an adatom of Ti on free-standing monolayer WSe2 (2H) under 2% biaxial tension
functional: dielectric-dependent range-separated hybrid r²SCAN
ground-state charge for electron chemical potential at midgap: 0.00 e
most positive stable charge state: 2 e
smallest stable q (signed): 0.00 e